First-principles data

## MgAl2O4 spinel (Fd-3m), interstitial Ta
DFT (r2SCAN) results
distance from the Ta atom to its nearest neighbour, O (charge +5): 1.91 Å
distance from the Ta atom to its nearest neighbour, O (charge +4): 1.98 Å
distance from the Ta atom to its nearest neighbour, O (charge +3): 2.04 Å
distance from the Ta atom to its nearest neighbour, O (charge +2): 2.12 Å
distance from the Ta atom to its nearest neighbour, O (charge +1): 1.87 Å
distance from the Ta atom to its nearest neighbour, O (charge 0): 1.89 Å